rev-vdW-DF2 predicts that the band of the Si-H stretch of SiH bonded to three Si (2 modes per cell) at the reacting site before the step Si-H* + MoO2Cl2 → Si-MoO2Cl* + HCl on 2×1-reconstructed (100) face of silicon with one hydrogen atom chemisorbed on every dimer atom (cell covering 1.2 square nanometres) has a harmonic vibrational frequency (intensity-weighted average) of 2081 cm⁻¹.